We ran r2SCAN+rVV10 on Au5SbS4 in P-1 and found that its density is 9.10 g/cm³, its energy above competing phases is 6 meV/atom and its cohesive energy is 3.54 eV/atom.
We ran DFT (r2SCAN) on Ca2Fe2TaN5 in Cmc21 and found that its density is 5.32 g/cm³, its energy above competing phases is 41 meV/atom and its cohesive energy is 5.45 eV/atom.
When SrGaS3 in C2 is calculated with r2SCAN+rVV10, the density is 3.59 g/cm³, the energy above competing phases is 27 meV/atom and the cohesive energy is 4.28 eV/atom.
We ran DFT (r2SCAN) on LaPtSb in F-43m and found that its density is 9.47 g/cm³, its energy above competing phases is 43 meV/atom and its cohesive energy is 5.35 eV/atom.